Simulation summary

The reaction HfCl4 → HfCl3* + Cl* at a full inhibitor layer of phenol (bound by phenol → C6H5O* + ½ H2; 4.7 per nm²), less one molecule per cell, on bare copper(111) (1.48 nm² surface unit cell) was studied in r²SCAN+rVV10 (remark: not checked against measurements; the inhibitors move aside, over an unknown barrier), where its reaction energy to the adsorbed products, relative to the separated reactants equals -0.47 eV.